First-principles data

Mn2Co2PtNi3 (C2/m) | PET-OMat-S (machine-learned potential) (remark: not the ground state) | elastic Debye temperature 406.3 K
Te₂Se (P3̄m1, #164) | rev-vdW-DF2 | volume 28.8 Å³/atom